Computed values

crystal; system; functional; remark; result
hydroxylated wurtzite ZnO(0001) (5.6 bridging OH/nm²); reaction Mo(CO)6 → MoC6O6* (in which the surface's O-H bond parts), slab cell with a surface area of 1.08 nm²; HSE06-D3(BJ)//r2SCAN+rVV10; "r2SCAN+rVV10 missed its lab check on barriers; the polar slab has an unscreened field"; "activation barrier relative to the adsorbed state 0.30 eV; saddle-point energy relative to the isolated reactants -0.32 eV"
Ru (0001), bare; "reaction Co(iPr-amd)2 → C16H33CoN4* + H* (by C-H scission; Co(iPr-amd)2 = bis(N,N'-diisopropylacetamidinato)cobalt), slab cell with a surface area of 1.57 nm²"; RPBE//r2SCAN+rVV10; "r2SCAN+rVV10 missed its lab check on barriers; the adsorbed molecule has a nearly broken bond"; activation barrier relative to the adsorbed state 0.56 eV